TASK gives N on O's site near the interface of amorphous HfO2 on amorphous InGaZn4O7 (1.9 Å into the amorphous InGaZn4O7 from interface 2, at a site bonded to 1 Ga + 1 In + 2 Zn) (remark: one site in one model; one charge is only metastable; the glass itself may hold the carrier; includes a wider rearrangement of the stack; not converged with the cell's size; the same calculation in HSE06 missed its lab check) a transition level above valence band of amorphous InGaZn4O7 (+1/0) of -0.76 eV.

HISS predicts that N replacing O near the interface of an amorphous Al₂O₃ layer on amorphous InGaZn₄O₇ (1.0 Å into the amorphous InGaZn4O7 from interface 1, at a site bonded to 1 Al + 2 Ga + 1 Zn) (remark: one site in one model; a nearby site is lower; a lower state of another sort isn't counted; includes a wider rearrangement of the stack; not converged with the cell's size; an unsure charge correction; the same calculation in HSE06 missed its lab check) has a transition level above valence band of amorphous InGaZn4O7 (+5/+2) of 1.35 eV.